WTaS3Se (P1, #1), Bi replacing Se (next to 2 Ta and 1 W), 1 in 4 by HSE06+D3(BJ) (remark: doubtful: it includes the strain energy of another functional's geometry) -> substitution energy 1.6 eV
PtCu3 (Pm-3m), Zr substituting for Pt, 1 in 8 by GGA-PBEsol -> substitution energy 0.4 eV
Zn2Pt7Ca3 (C2/m, #12), Al replacing Zn, 1 in 6 by HSE (remark: doubtful: it includes the strain energy of another functional's geometry) -> substitution energy -1.1 eV
Ta2O5 (Cmmm), Se substituting for O (site 3 of 3), 1 in 30 by r2SCAN+D3(BJ)-ATM -> substitution energy 4.8 eV
TaBi3O7 (C2221, #20), Ti replacing Ta, 1 in 4 by GGA-PBEsol -> substitution energy 1.3 eV
RhTe6I3 (R-3c, #167), Ni replacing Rh, 1 in 4 by MACE-MPA-0 (machine-learned potential) (remark: doubtful: it includes the strain energy of another functional's geometry) -> substitution energy 1.2 eV
CZTSe (I-42m, #121), Cl replacing Se, 1 in 16 by r²SCAN (remark: doubtful) -> substitution energy 0.2 eV
Rb3KAg2P2 (Pm), Cd substituting for Ag, 1 in 8 by PET-OMat-S (machine-learned potential) -> substitution energy 0.3 eV
antiperovskite Ba3SnO (Pm-3m), As substituting for O, 1 in 8 by GGA-PBEsol (remark: doubtful) -> substitution energy 5.3 eV
1T'-TaTe2 (C2/m), P substituting for Te (site 2 of 3), 1 in 18 by PET-OMat-S (machine-learned potential) (remark: doubtful: it includes the strain energy of another functional's geometry) -> substitution energy 0.5 eV
WTaS2Se2 (R3m, #160), Cl replacing Se (next to 3 W), 1 in 8 by HSE06+D3(BJ) -> substitution energy 0.5 eV
TaTi3C2 (R-3m, #166), B replacing C (next to 6 Ti), 1 in 8 by r2SCAN+SOC (remark: doubtful: it includes the strain energy of another functional's geometry) -> substitution energy 1.3 eV
calcium hexafluoroplatinate (R-3, #148), Cd replacing Ca, 1 in 4 by WC -> substitution energy 5.7 eV
EuKSiS4 (P21/m, #11), Ga replacing Si, 1 in 4 by HSE (remark: doubtful: it includes the strain energy of another functional's geometry) -> substitution energy 1.1 eV
Sn4HfSSe9, P replacing Se (site 2 of 9) in a sheet, 1 in 18 by mBEEF (remark: doubtful: it includes the strain energy of another functional's geometry) -> substitution energy 2.3 eV
TaScSr2O6 (C2/m, #12), Nb replacing Ta, 1 in 4 by HSE -> substitution energy 0.8 eV
Sn2OF5 (C2/m, #12), S replacing O, 1 in 4 by r²SCAN -> substitution energy 3.1 eV
wurtzite indium nitride, Mn replacing In, 1 in 18 by r2SCAN+rVV10 -> substitution energy 0.3 eV
wurtzite MgTe (P63mc), Re substituting for Mg, 1 in 24 by HSE (remark: doubtful: it includes the strain energy of another functional's geometry) -> substitution energy 5.1 eV
Zn2Hg3CdS6 (P3m1, #156), Mg replacing Zn (site 2 of 2), 1 in 6 by GGA-PBEsol -> substitution energy -1.4 eV
copper nitride (Pm-3m, #221), As replacing Cu, 1 in 24 by SCAN+rVV10 (remark: doubtful: it includes the strain energy of another functional's geometry) -> substitution energy 2.3 eV
Pt2YB (P3212, #153), Ir replacing Pt, 1 in 18 by PET-OMat-S (machine-learned potential) -> substitution energy 0.5 eV
rock-salt gallium telluride (Fm-3m, #225), S replacing Te, 1 in 27 by GGA-PBEsol (remark: doubtful) -> substitution energy -0.2 eV
AgAuMg2 (P4/mmm, #123), Cu replacing Mg, 1 in 16 by r2SCAN-L (remark: doubtful: it includes the strain energy of another functional's geometry) -> substitution energy 0.8 eV